Computed values

Formula	Symmetry	Case	Functional	Remark	Result
zinc-blende BP	F-43m	F on P's site, charge +1, 1 unpaired electron, F relaxed off the site, no free-carrier scattering	r2SCAN + T-matrix and Boltzmann transport	this method missed its lab check on dopants that give free carriers; leaves out scattering by the defect's spin or reorientation	critical defect concentration for a 10% drop in κL at 300 K 1.4e+18 per cm³; critical defect concentration for a 50% drop in κL at 300 K 2.5e+19 per cm³
Zr(CH2)(CH3)Cp2 adsorbed on Si-terminated ZrSi2(021) (axes c < a < b)	-	-	rev-vdW-DF2	this method missed its lab check	E_form (ref. Zr(s), CH4(g), H2(g)) 9.31 eV
SiO2 (amorphous, 4.1 surface OH per nm²)	-	surface Si atom (bonded to 3 O, and to C of the adsorbate; 3.5 Å below the adsorbate-free surface's top heavy atom) beside reacted AlEt3 (split into C4H10Al (on O) and C2H5 (on Si)), adsorbed at an areal density of 0.69/nm²	r2SCAN+rVV10	one small patch, and a learned potential made the glass; the surface is metastable, as it has a lower form; other products may be lower	shortest Si–O bond length 1.62 Å; maximum Si–O bond length 1.64 Å; Si(surface)-C(adsorbate) bond distance 1.85 Å
tetragonal (P42/nmc) HfO2 with Mn on 6.25% of the cation sites and compensating vacancies on 3.12% of the O sites	-	stress-free, one quasi-random Hf30Mn2O62 cell	r2SCAN+rVV10	the tetragonal cell is distorted, and is tetragonal only on average	mean atomic charge of Mn from Bader analysis 1.52 e; mean atomic charge of Hf from Bader analysis 2.73 e; mean atomic charge of O from Bader analysis -1.37 e
amorphous In-Ga-Zn oxide (In:Ga:Zn = 3:2:1)	-	In atom (neighbours O at 2.13, 2.15, 2.16, 2.17, 2.18 and 2.42 Å; nearest metal Ga at 2.86 Å; 5.12 Å from the defect) at an O vacancy holding one H (charge 0; as H on metal; the missing O was bonded to 1 Ga and 3 Zn; nearest metals Zn at 1.7 Å, Ga at 1.8 Å, Zn at 2.0 Å, In at 3.2 Å and Ga at 3.5 Å)	DFT-r2SCAN	not checked against measurements; a learned potential made the glass; this method's Ga and In couplings were 30 to 70% too small in two measured radicals; the isotropic part lacks core polarization; this form is never the stable one in HSE06	a_iso(¹¹⁵In) 47.2 MHz; smallest-magnitude principal value of the ¹¹⁵In hyperfine tensor 43.4 MHz; ¹¹⁵In hyperfine coupling tensor principal component (intermediate in magnitude) 43.8 MHz; largest-magnitude principal value of the ¹¹⁵In hyperfine tensor 54.3 MHz
aqueous cleavage of the Si-O bond of Si(OH)3-OAs(OH)2 (a cluster model of arsenic-doped oxide) by F⁻	-	associative pathway, 3 additional explicit waters, etchant concentration 1 mol/L	ωB97M-V/SMD//B3LYP-D4	this method missed its lab check	Gibbs energy of activation at 25 °C taken as the largest increase from the reactants or any preceding minimum 42.4 kJ mol⁻¹; decadic logarithm of the Eyring–Polanyi rate per bond in s⁻¹ at 25 °C with etchant at 1 mol dm⁻³ 5.4; Eyring log(k2/M⁻¹ s⁻¹) per bond at 25 °C and infinite dilution 5.4
gaseous ZrCl(OMe)3	-	name: chlorotrimethoxozirconium	ωB97X-D3(BJ)	-	Hirshfeld charge on Zr 0.81 e; Hirshfeld charge on Cl -0.27 e; Hirshfeld charge per OMe ligand -0.18 e
cubic Mo	Im-3m	H_i at the pure edge dislocation, b = (1/2)⟨111⟩,, b = 1/2⟨111⟩, ξ ∥ ⟨112⟩, (110) glide plane, defect repeated periodically every 7.7 Å along the line	DFT-PBEsol	the same calculation in r2SCAN missed its lab check in other metals	Eb to the dislocation, positive if attractive 0.76 eV
M-phase (P21/c) Hf0.5Zr0.5O2 (-111) film with 5 layers of metal ions and vacuum on both sides	-	Hf/Zr alternating plane by plane, after adsorption of 5 H2O per side per 44 Å² cell	one-shot HSE06 on r2SCAN+rVV10 orbitals and geometries	not checked against measurements; some molecules are loosely bound and turn easily; sensitive to the arrangement of H; the k-mesh can miss a band edge	EA (bulk band edge, higher-vacuum-level surface) 1.22 eV; electron affinity (EA) based on the bulk conduction band edge, on the side where the vacuum level is lower 1.13 eV
amorphous InGaZnO4 surface bearing 6.9 OH groups per nm²	-	reaction O-AlMeCl* + H2O → O-AlCl(OH)* + CH4 (co-reactant's ligand exchange; following O-H* + AlMe2Cl → O-AlMeCl* + CH4; the grafted Al is bonded to one O and one OH of the surface), 1.16 nm² simulation cell	transition-state theory on HSE06-D3(BJ)//r2SCAN+rVV10	r2SCAN+rVV10 missed its lab check on barriers; a higher saddle may lie on the way; one patch of a glass that a learned potential made; other bonds change too; the barrier may be largely the molecule's release from another site	log10 of the surface reaction rate constant in s⁻¹, starting from the adsorbed state, at 300 °C 1.8; log10 of the surface reaction rate constant in s⁻¹, starting from the adsorbed state, at 400 °C 3.4
amorphous In-Ga-Zn-O (In:Ga:Zn = 1:1:4)	-	10 non-hydroxyl O atoms (those within 4 Å of the defect) at interstitial H (charge -1; as a hydroxyl; nearest metals Zn at 2.4 Å, Zn at 2.6 Å, Zn at 2.6 Å, Ga at 2.7 Å and In at 2.7 Å)	DFT-r2SCAN	not checked against measurements; a learned potential made the glass; the structure isn't a minimum in HSE06; it may ionize in a larger cell; metals trap two of the electrons, and in HSE06 such forms are almost never as stable as charge +1; without the cell's charged background, about 0.2 eV higher per unit of positive charge	average initial-state O 1s core-level binding energy shift relative to the same atoms in the defect-free structure -0.10 eV
cubic Sc2O3	-	N on the O site (N_O), ground-state structure at each charge state q	DFT-r2SCAN	the supercell may bias an open shell's anisotropy; not checked against measurements	(dE_f/dε_∥)_min over orientations, (001) biaxial strain, tension positive, q = +2, EF = E_VBM -135 meV/%; maximum dE_f/dε over defect orientations for biaxial tensile strain in the (001) plane, q = +2, EF at the VBM 50 meV/%; strain sensitivity of the defect formation energy under [110] uniaxial tensile stress, signed minimum over orientations (q = +2, Fermi level at VBM) -64 meV/%; maximum strain derivative of the defect formation energy over orientations, uniaxial tension along [110], charge state +2, Fermi level at the VBM 55 meV/%
SiHBr3 adsorbed on Si-terminated tetragonal MoSi2(112)	-	-	r2SCAN+rVV10//rev-vdW-DF2	the same calculation in rev-vdW-DF2 missed its lab check on binding energies	harmonic Gibbs free energy of adsorption at 10 Pa and 200 °C 0.76 eV; harmonic Gibbs free energy of adsorption at 10 Pa and 300 °C 1.02 eV; harmonic Gibbs free energy of adsorption at 10 Pa and 400 °C 1.27 eV
CrB-type CaSi	-	(100) single crystal, transport along [001], fully diffuse surface scattering (p = 0)	r2SCAN + a Boltzmann size-effect model	not checked against measurements; its bulk resistivity comes from a calculation that missed its lab check	resistivity of a 5 nm wide square wire at 295 K 51.8 micro-ohm cm; resistivity of a 10 nm wide square wire at 295 K 38.0 micro-ohm cm; resistivity of a 20 nm wide square wire at 295 K 30.8 micro-ohm cm
amorphous In-Ga-Zn-O (In:Ga:Zn = 10:1:1)	-	In atom (bonded to 6 O; 3.96 Å from the defect) at an O vacancy holding one H (charge -1; as H on metal; the missing O was bonded to 2 In and 1 Ga; nearest metals Ga at 2.0 Å, In at 2.7 Å, In at 3.0 Å, In at 3.1 Å and In at 3.4 Å)	HSE06 on r2SCAN geometries	such values missed their lab check, which had only other elements; a learned potential made the glass; it may ionize in a larger cell; metals trap two of the electrons, and in HSE06 such forms are almost never as stable as charge +1; includes a lasting rearrangement of the glass	C_Q(¹¹⁵In) 162 MHz
KTaO3 in its perovskite form	-	film orientation: (001), biaxial strain: -1%, SG: P4mm	HSE06 on r2SCAN+rVV10 geometries	not checked against measurements	calculated band-gap energy 3.6 eV